DFT results

Formula, Symmetry, System, Functional, Calculated E_gap [eV], observed
SrAl2HfO6, "Imm2, orthorhombic", -, GGA-PBE, 4.09, -
Cd3Se2Te, P3m1, P3m1 order with 33% unlike pairs, PBE0@PBE, 1.50, -
BaMnPAs, I4/mmm, -, TPSS, 0.00, -
Pb6HgZnS8, P2/m, on the lattice of Pb6HgZnSe8, optB88-vdW, 0.93, -
Li2H6SeSO10, "P1, triclinic", ε_biax = +1.6% in the (010) plane, LDA, 3.94, -
SbI3, P63, -3.6% uniaxial strain along [11-20], HSE06@PBE, 2.11, unstrained SbI3 (R-3): band gap = 2.2 eV
gallium nitride, -, -, GW (G0W0 from PBE), 2.83, "band gap = 3.5 eV (wurtzite, 300 K)"
MoSiC2, "P3m1, trigonal", "P3m1 ordering, 38% unlike pairs", GGA-PBE, 0.00, -
In2Ga4P5As, "Cm, monoclinic", "-3.6% strain along [100], no Poisson relaxation", HSE06@PBE, 1.49, -
BaSrO2, "R-3m, rhombohedral", -, BLYP, 2.73, -
CoPt2Ni2Si4, "P3m1, trigonal", uniaxial strain ∥ [0001]: +1%, r²SCAN, 0.00, -
TaSSe, "P3m1, trigonal", in the HfSSe lattice, PBE+D3(BJ), 0.00, "unstrained TaSSe (phase not stated): band gap = 0 eV (a metal, no gap)"